[rev-vdW-DF2] α-cristobalite SiO2(101) with 4.9 single silanols per nm², band of the C-H stretch of CH2 bonded to C and N (the higher in wavenumber of 2 such; 7 modes per cell) at the reacting site after the step O-H* + Hf(NEt2)4 → O-Hf(NEt2)3* + HNEt2, 1.6 nm² cell (remark: such values missed their lab check in r2SCAN+rVV10; the product may have lower forms): intensity-weighted mean harmonic frequency = 2889 cm⁻¹
[r²SCAN+rVV10] pristine Ru(0001), band of the skeletal bend at C bonded to Co, O and three Ru (one mode per cell) at the reacting site after the step CoCp(CO)2 → Co(C5H5)(CO)* + CO*, 1.0 nm² supercell (remark: such values missed their lab check in r2SCAN+rVV10; the product may have lower forms): ω_harm = 330 cm⁻¹, harmonic wavenumber ν̃ of the deuterated analogue (D instead of H) = 327 cm⁻¹
[PBEsol at r²SCAN's lattice] zinc-blende ZnSe in F4̄3m, cubic, (Hᵢ–Cl_Se) defect complex, charge 0, C2v symmetry, local vibrational mode: the 3rd highest of 4, a bend or wag of H across its bonds to Zn and Zn: harmonic frequency calculated in the 64-atom host supercell with one k-point = 548 cm⁻¹
[r²SCAN] wurtzite AlN in P63mc, Y on Al's site next to interstitial N, charge -1, Cs symmetry, local vibrational mode: the highest of 2: harmonic vibrational wavenumber = 1142 cm⁻¹, harmonic wavenumber after ¹⁴N → ¹⁵N isotopic substitution at the defect N atom = 1126 cm⁻¹, harmonic vibrational wavenumber after ¹⁴N → ¹⁵N isotopic substitution of one N atom 1.49 Å from the defect's N = 1126 cm⁻¹
[PBEsol] bare Si(001)-2×1, band of the symmetric Si-Cl stretch of Cl bonded to Si (mixed with the Si-Si stretch of Si bonded to three Cl and Si; the higher in wavenumber of 2 such; one mode per cell) at the reacting site after the step SiHCl3(g) → SiCl3* + H* (at the two atoms of one dimer (bare Si and bare Si)), 2.4 nm² supercell (remark: the product may have lower forms): ω_harm = 530 cm⁻¹
[HSE06 at r²SCAN's lattice] 4H-SiC, (Si_C–Si_C) defect complex, 4H polytype, charge 0, Cs symmetry, local vibrational mode: the highest of 5, in a phonon gap (remark: its lab check passed, but had no case like this): harmonic vibrational wavenumber = 690 cm⁻¹
[PBEsol at r²SCAN's lattice] ZB InP, Pᵢ defect, charge 0, Cs symmetry, local vibrational mode: the 2nd highest of 3 found about its light atoms, in a phonon gap (remark: its lab check passed, but had no case like this): harmonic frequency calculated in the 64-atom host supercell with one k-point = 270 cm⁻¹
[PBEsol] OH-terminated amorphous InGaZnO₄ (6.9 OH nm⁻²), band of the O-H stretch of hydrogen-bonded OH bonded to Ga (one mode per cell) at the reacting site after the step O-H* + O-AlMe2* → (O)2AlMe* + CH4 (earlier: AlMe3 monomer binds at O-H and loses Me as CH4), 1.2 nm² supercell (remark: such values missed their lab check in r2SCAN+rVV10; one small patch, and a learned potential made the glass; another conformer than in r2SCAN+rVV10; the product may have lower forms): ω_harm = 3437 cm⁻¹
[RPBE at r²SCAN's lattice] ordered Hf₀.₅Zr₀.₅O₂ in Pc, monoclinic, (Oᵢ–Oᵢ) defect complex, polar orthorhombic phase, Hf and Zr in alternate (001) planes, charge 0, at a 3-fold site of O, C1 symmetry, local vibrational mode: the highest of 2, mainly a stretch of O-O (remark: its lab check passed, but had no case like this; the structure may be metastable in r2SCAN): harmonic vibrational wavenumber = 896 cm⁻¹
[r²SCAN+rVV10] hydroxylated alpha-Al₂O₃ (0001) carrying 15.3 × 10¹⁴ bridging OH/cm², band of the Hf-O stretch of O bonded to two Al and Hf (mixed with the Al-O stretch of O bonded to two Al and Hf; one mode per cell) at the reacting site after the step O-H* + HfCl4 → O-HfCl3* + HCl, 1.4 nm² supercell (remark: such values missed their lab check in r2SCAN+rVV10; the product may have lower forms): ω_harm = 763 cm⁻¹, harmonic wavenumber ν̃ of the deuterated analogue (D instead of H) = 759 cm⁻¹
[HSE06 at r²SCAN's lattice] hexagonal GaN, (Mn_Ga–B_Ga) defect complex, charge -1, C1 symmetry, local vibrational mode: the 3rd highest of 7, mostly of atoms other than the defect's B, in a phonon gap (remark: its lab check passed, but had no case like this): harmonic vibrational wavenumber = 512 cm⁻¹
[rev-vdW-DF2] (0001)-oriented β-Si₃N₄ with 6.0 NH₂ and 6.0 NH surface species per nm², band of the rock of CH3 bonded to N (the 3rd highest in wavenumber of 3 such; 2 modes per cell) at the reacting site after the step N-H* + Mo(NtBu)2(NMe2)2 → N-Mo(NtBu)2(NMe2)* + HNMe2, 1.5 nm² supercell (remark: such values missed their lab check in r2SCAN+rVV10; the product may have lower forms): intensity-weighted mean harmonic frequency = 1042 cm⁻¹
[PBEsol] pristine Ir(111), band of the bend of CH bonded to two C, Ir and Ru (the 2nd highest in wavenumber of 3 such; one mode per cell) at the reacting site after the step Ru(EtCp)2 → C14H17Ru* + H* (Ru(EtCp)2 dissociates at a C-H bond of an ethyl's CH3), 1.0 nm² supercell (remark: such values missed their lab check in r2SCAN+rVV10; the product may have lower forms): ω_harm = 914 cm⁻¹
[r²SCAN+rVV10] pristine Rh(111), band of the bend of CH bonded to two C and Co (the 5th highest in wavenumber of 6 such; 2 modes per cell) at the reacting site after the step CoCp(CO)2 → Co(C5H5)(CO)* + CO*, 1.0 nm² supercell (remark: such values missed their lab check in r2SCAN+rVV10; the product may have lower forms): intensity-weighted mean harmonic frequency = 929 cm⁻¹, harmonic wavenumber ν̃ of the deuterated analogue (D instead of H) = 752 cm⁻¹
[r²SCAN] ZrSiO₄ in I4₁/amd, tetragonal, (Hᵢ–La_Zr) defect complex, charge 0, C1 symmetry, local vibrational mode: the highest of 4, mainly a stretch of O-H (remark: rough, as the stretch pulls hard on its neighbours): harmonic vibrational wavenumber = 3265 cm⁻¹, harmonic frequency calculated in the 96-atom host supercell with one k-point = 3157 cm⁻¹, harmonic LVM frequency ω after D-for-H substitution at the defect = 2378 cm⁻¹, harmonic wavenumber after ¹⁶O → ¹⁸O isotopic substitution of one oxygen atom 0.99 Å from the defect's hydrogen = 3255 cm⁻¹
[rev-vdW-DF2] pristine Mo(110), band of the antisymmetric stretch of H bonded to Mo and Si (mixed with the symmetric stretch of H bonded to Mo and Si; one mode per cell) at the reacting site after the step SiH3* → SiH2* + H* (earlier: SiH4 dissociates at its bond to H), 1.1 nm² supercell (remark: such values missed their lab check in r2SCAN+rVV10; the product may have lower forms): ω_harm = 1027 cm⁻¹
[r²SCAN+rVV10] TiN(111) slab with a full monolayer of NH at the lattice sites of the next N layer, band of the skeletal bend at Mo bonded to Cl, N and two O (one mode per cell) at the reacting site after the step N-H* + MoO2Cl2 → N-MoO2Cl* + HCl, 0.9 nm² supercell (remark: such values missed their lab check in r2SCAN+rVV10; an idealized termination; the product may have lower forms): ω_harm = 317 cm⁻¹, harmonic wavenumber ν̃ of the deuterated analogue (D instead of H) = 316 cm⁻¹
[r²SCAN+rVV10] hydroxylated monoclinic HfO₂(1̄11) slab carrying 2.3 bridging and 2.3 terminal OH groups per square nanometer, band of the symmetric C-H stretch of CH3 bonded to C (one mode per cell) at the reacting site after the step O-H* + Ru(EtCp)(dmpd) → O-Ru(EtCp)* + Hdmpd (dmpd = 2,4-dimethylpentadienyl), 1.3 nm² supercell (remark: such values missed their lab check in r2SCAN+rVV10; the product may have lower forms): ω_harm = 3009 cm⁻¹, band position with Morse anharmonic correction = 2883 cm⁻¹, harmonic wavenumber ν̃ of the deuterated analogue (D instead of H) = 2164 cm⁻¹
[r²SCAN] C-type Sc₂O₃, (Hᵢ–Al_Sc) defect complex, charge +1, C1 symmetry, local vibrational mode: the 2nd highest of 3, a bend or wag of H across its bond to O: harmonic vibrational wavenumber = 1068 cm⁻¹, harmonic LVM frequency ω after D-for-H substitution at the defect = 783 cm⁻¹
[r²SCAN] B4 ZnO, P_O defect, charge 0, Cs symmetry, local vibrational mode: the 2nd highest of 3, in a phonon gap (remark: its lab check passed, but had no case like this; may depend on the cell's size and k-points): harmonic vibrational wavenumber = 333 cm⁻¹
[r²SCAN] α-quartz GeO2 in P3121, P on Ge's site next to a vacancy of Ge, charge -1, C1 symmetry, local vibrational mode: the 4th highest of 6 found about its light atoms, in a phonon gap (remark: its lab check passed, but had no case like this; further local modes may be missing; may lie within the host's longitudinal optical band): harmonic vibrational wavenumber = 646 cm⁻¹
[r²SCAN] Ge-I, (Oᵢ–Sb_Ge) defect complex, at the measured lattice, charge +1, C1 symmetry, local vibrational mode: the 2nd highest of 2: harmonic vibrational wavenumber = 442 cm⁻¹, harmonic frequency calculated in the 64-atom host supercell with one k-point = 439 cm⁻¹, ω_harm (¹⁶O→¹⁸O at defect O) = 428 cm⁻¹
[RPBE] 2H-MoS₂, (Ti_Mo–N_S) defect complex, 2H polytype, at the measured lattice, charge -1, Cs symmetry, local vibrational mode: the highest of 5: harmonic vibrational wavenumber = 604 cm⁻¹
[HSE06 at r²SCAN's lattice] hexagonal La₂O₃, (Hᵢ–Si_La) defect complex, charge 0, Cs symmetry, local vibrational mode: the highest of 7: harmonic frequency calculated in the 70-atom host supercell with one k-point = 1089 cm⁻¹